First-principles data

PBE+D3(BJ) run on 3R-MoS₂ (space group R3m, rhombohedral), +2.25% biaxial strain in the (0001) plane finished: perpendicular strain ε_⊥ along the (0001) normal = -1.181 %
GGA-PBEsol run on high tridymite (SiO₂), +1% biaxial strain in the (0001) plane finished: perpendicular strain ε_⊥ along the (0001) normal = -0.728 %
GGA-PBEsol run on Co3Au3Sn2 (space group P-6m2), +1.5% biaxial strain in the (0001) plane finished: perpendicular strain ε_⊥ along the (0001) normal = -1.628 %
PBE+D3(BJ) run on TaMoS₄ (space group P6̄m2, hexagonal), -1.5% biaxial strain in the (0001) plane finished: perpendicular strain ε_⊥ along the (0001) normal = 0.388 %
GGA-PBEsol run on MgZnO2 (space group P3m1), -2.4% biaxial strain in the (0001) plane finished: perpendicular strain ε_⊥ along the (0001) normal = 1.794 %
GGA-PBEsol run on Li₂AuP (space group P6₃/mmc, hexagonal), -1.2% biaxial strain in the (0001) plane finished: perpendicular strain ε_⊥ along the (0001) normal = 0.443 %
PBE+D3(BJ) run on WS₂ (space group P6₃/mmc, hexagonal), +1% biaxial strain in the (0001) plane finished: perpendicular strain ε_⊥ along the (0001) normal = -0.312 %
r2SCAN+D3(BJ) run on In3GaSe2S2 (space group R3m), +0.8% biaxial strain in the (0001) plane finished: perpendicular strain ε_⊥ along the (0001) normal = -0.541 %
GGA-PBEsol run on Ti3W3Ru7 (space group R3m), -1.2% biaxial strain in the (0001) plane finished: perpendicular strain ε_⊥ along the (0001) normal = 1.096 %
r²SCAN run on Ag₃Cu₄Al₃ (space group P3m1, trigonal), +1.5% biaxial strain in the (0001) plane finished: perpendicular strain ε_⊥ along the (0001) normal = -1.292 %
PBE+D3(BJ) run on HfTe₂ (space group P3̄m1, trigonal), +2.4% biaxial strain in the (0001) plane finished: perpendicular strain ε_⊥ along the (0001) normal = -1.097 %
GGA-PBEsol run on ScInGa₂O₆ (space group R3, rhombohedral), +0.75% biaxial strain in the (0001) plane finished: perpendicular strain ε_⊥ along the (0001) normal = -0.654 %
PBE+D3(BJ) run on WMoSe2Te2 (space group P-6m2), -1.2% biaxial strain in the (0001) plane finished: perpendicular strain ε_⊥ along the (0001) normal = 0.505 %
GGA-PBEsol run on In₂CTe (space group R3m, rhombohedral), +2% biaxial strain in the (0001) plane finished: perpendicular strain ε_⊥ along the (0001) normal = -0.958 %
r2SCAN+rVV10 run on CdCl2-type NiCl₂, +1% biaxial strain in the (0001) plane finished: perpendicular strain ε_⊥ along the (0001) normal = -0.640 %
GGA-PBEsol run on BaW₆O₁₈ (space group P6mm, hexagonal), -1.5% biaxial strain in the (0001) plane finished: perpendicular strain ε_⊥ along the (0001) normal = 0.168 %
GGA-PBEsol run on Zn₂SnSiO₆ (space group R3, rhombohedral), -1.2% biaxial strain in the (0001) plane finished: perpendicular strain ε_⊥ along the (0001) normal = 0.920 %
rev-vdW-DF2 run on ScGe₂SbTe₅ (space group P3m1, trigonal), +1% biaxial strain in the (0001) plane finished: perpendicular strain ε_⊥ along the (0001) normal = -0.808 %
GGA-PBEsol run on Hf₆NiSb₂ (space group P6̄2m, hexagonal), -0.5% biaxial strain in the (0001) plane finished: perpendicular strain ε_⊥ along the (0001) normal = 0.483 %
r²SCAN run on Ti₃Al₃C₅ (space group P6₃/mmc, hexagonal), -1% biaxial strain in the (0001) plane finished: perpendicular strain ε_⊥ along the (0001) normal = 0.492 %
r²SCAN run on LuRu₃B₂ (space group P6/mmm, hexagonal), -3% biaxial strain in the (0001) plane finished: perpendicular strain ε_⊥ along the (0001) normal = 2.134 %
GGA-PBE run on TiSiC₂ (space group P6₃mc, hexagonal), +1.5% biaxial strain in the (0001) plane finished: perpendicular strain ε_⊥ along the (0001) normal = -1.417 %
GGA-PBEsol run on PdNi (space group R3̄m, rhombohedral), +0.75% biaxial strain in the (0001) plane finished: perpendicular strain ε_⊥ along the (0001) normal = -0.558 %
PBE+D3(BJ) run on laitakarite (Bi4Se3) (space group R-3m), +1.6% biaxial strain in the (0001) plane finished: perpendicular strain ε_⊥ along the (0001) normal = -1.975 %